{"formula": "Au1 Cu1 Hf2 Si4", "sg": "P-4m2", "case": "+1.6% biaxial strain in the (110) plane, other dimensions held", "xc": "GGA-PBEsol", "remark": "doubtful", "strain energy [meV atom⁻¹]": 8.091}
{"formula": "Co3 Ni1 Si4", "sg": "R3", "case": "+1.5% biaxial strain in the (0001) plane", "xc": "GFN1-xTB (tight binding)", "strain energy [meV atom⁻¹]": 3.867, "mean in-plane stress (negative in compression) [GPa]": 3.260}
{"formula": "Al1 In1 O6 Zn3", "sg": "R3m", "case": "-1% biaxial strain in the (0001) plane", "xc": "PET-OMat-S (machine-learned potential)", "strain energy [meV atom⁻¹]": 1.869, "mean in-plane stress (negative in compression) [GPa]": -2.548}
{"formula": "Bi1 Br1 O4 Sb1 Y1", "sg": "I4/mmm", "case": "+1.5% biaxial strain in the (001) plane, other dimensions held", "xc": "GGA-PBEsol", "strain energy [meV atom⁻¹]": 6.184, "mean in-plane stress (negative in compression) [GPa]": 3.916}
{"formula": "HfZrMo2C4", "sg": "C2/m", "case": "-2.4% biaxial strain in the (001) plane", "xc": "MACE-MPA-0 (machine-learned potential)", "strain energy [meV atom⁻¹]": 26.77, "mean in-plane stress (negative in compression) [GPa]": -16.09}
{"formula": "Hf1 S4 Sn1", "sg": "C2/m", "case": "-2.4% uniaxial strain along [001]", "xc": "PBE+D3(BJ)", "strain energy [meV atom⁻¹]": 4.146, "uniaxial normal stress (compression negative) [GPa]": -2.501}
{"formula": "Bi1 Sb3 Se6", "case": "freestanding sheet, +2.25% biaxial strain in its plane", "xc": "GGA-PBEsol", "strain energy [meV atom⁻¹]": 7.362, "mean in-plane stress (σxx + σyy)/2 (negative in compression) [N/m]": 1.792}
{"formula": "zinc-blende ZnS", "sg": "F-43m", "case": "+3.6% shear strain between [001] and [110]", "xc": "PBE+D4", "strain energy [meV atom⁻¹]": 4.171, "shear stress [GPa]": 1.766}
{"formula": "ScMg2Se3F", "sg": "P-6m2", "case": "+3% biaxial strain in the (0001) plane, other dimensions held", "xc": "GGA-PBE", "strain energy [meV atom⁻¹]": 18.27, "mean in-plane stress (negative in compression) [GPa]": 4.989}
{"formula": "C1 Cr4 Mo4 N7", "sg": "P3m1", "case": "+2.4% biaxial strain in the (0001) plane", "xc": "PET-MAD-S 1.6 (machine-learned potential)", "strain energy [meV atom⁻¹]": 21.62, "mean in-plane stress (negative in compression) [GPa]": 14.88}
{"formula": "ordered Ta0.5Nb0.5P", "sg": "Imm2", "case": "+3% biaxial strain in the (001) plane", "xc": "GGA-PBEsol", "strain energy [meV atom⁻¹]": 33.32, "mean in-plane stress (negative in compression) [GPa]": 11.16}
{"formula": "tetragonal PbTiO3", "case": "-0.75% uniaxial strain along [001]", "xc": "SevenNet-0 (machine-learned potential)", "strain energy [meV atom⁻¹]": 0.057, "uniaxial normal stress (compression negative) [GPa]": -0.167}
{"formula": "AgCu2Sn", "sg": "Amm2", "case": "+0.75% biaxial strain in the (100) plane", "xc": "PET-MAD-S 1.6 (machine-learned potential)", "strain energy [meV atom⁻¹]": 0.620, "mean in-plane stress (negative in compression) [GPa]": 0.866}
{"formula": "In2GaAsSb2", "sg": "Imm2", "case": "+1.2% biaxial strain in the (010) plane", "xc": "PET-OMat-S (machine-learned potential)", "strain energy [meV atom⁻¹]": 2.350, "mean in-plane stress (negative in compression) [GPa]": 0.982}
{"formula": "In6 Sn1", "sg": "C2/m", "case": "-1.5% biaxial strain in the (001) plane", "xc": "MACE-MPA-0 (machine-learned potential)", "remark": "doubtful: it relaxed to a cell whose proportions differ from the given one's by over 8%", "strain energy [meV atom⁻¹]": 0.947, "mean in-plane stress (negative in compression) [GPa]": -0.380}
{"formula": "TlGaS2", "case": "sheet, +2% biaxial strain in its plane", "xc": "PET-MAD-S 1.6 (machine-learned potential)", "strain energy [meV atom⁻¹]": 5.875, "mean in-plane stress (σxx + σyy)/2 (negative in compression) [N/m]": 1.451}
{"formula": "Al2 Ga3 In1 Sb6", "sg": "P31m", "case": "-2.4% biaxial strain in the (0001) plane", "xc": "MACE-MPA-0 (machine-learned potential)", "strain energy [meV atom⁻¹]": 12.08, "mean in-plane stress (negative in compression) [GPa]": -2.702}
{"formula": "rhombohedral BiFeO3", "case": "-2% biaxial strain in the (10-10) plane", "xc": "PET-OMat-S (machine-learned potential)", "remark": "not the ground state", "strain energy [meV atom⁻¹]": 5.431, "mean in-plane stress (negative in compression) [GPa]": -3.441}
{"formula": "ordered Sn0.5Ge0.5", "sg": "Cm", "case": "+1% biaxial strain in the (001) plane, other dimensions held", "xc": "PET-OMat-S (machine-learned potential)", "strain energy [meV atom⁻¹]": 1.624, "mean in-plane stress (negative in compression) [GPa]": 1.054}
{"formula": "T-La2CuO4", "sg": "I4/mmm", "case": "+1% biaxial strain in the (001) plane", "xc": "GGA-PBE", "strain energy [meV atom⁻¹]": 1.755, "mean in-plane stress (negative in compression) [GPa]": 2.223}
{"formula": "Al10 Cu1 Pt4", "sg": "I4/mmm", "case": "+2.4% uniaxial strain along [110], other dimensions held", "xc": "SevenNet-l3i5 (machine-learned potential)", "strain energy [meV atom⁻¹]": 3.726, "uniaxial normal stress (compression negative) [GPa]": 2.813}
{"formula": "C1 Cd1 Se1 Zr1", "sg": "P3m1", "case": "+1% uniaxial strain along [0001]", "xc": "LDA", "strain energy [meV atom⁻¹]": 0.533, "uniaxial normal stress (compression negative) [GPa]": 0.794}
{"formula": "Ge1 Pb1 Sn2", "sg": "P3m1", "case": "-3% uniaxial strain along [0001], other dimensions held", "xc": "rev-vdW-DF2", "remark": "doubtful", "strain energy [meV atom⁻¹]": 7.112}
{"formula": "ordered W0.5Mo0.5Te2", "case": "freestanding sheet, -1% biaxial strain in its plane", "xc": "SevenNet-l3i5 (machine-learned potential)", "strain energy [meV atom⁻¹]": 2.323, "mean in-plane stress (σxx + σyy)/2 (negative in compression) [N/m]": -1.022}